Computed values

Formula; Case; Method; Remark; Nuclear quadrupole coupling constant C_Q of ²H [MHz]; Electric field gradient asymmetry parameter
a-InGaZnO4 (cooling rate 3 K/ps); "H atom (neighbours In at 1.76 Å (which has 4 O); nearest O at 2.41 and 2.54 Å) at an O vacancy holding two H (charge 0; as two H on metals; the missing O was bonded to 1 In, 1 Ga and 2 Zn; nearest metals Ga at 1.9 Å, Zn at 2.2 Å, In at 2.4 Å, Zn at 2.5 Å and Ga at 3.5 Å)"; HSE06 on r²SCAN geometries; "such values missed their lab check, which had only other elements; a learned potential made the glass"; 0.056; 0.07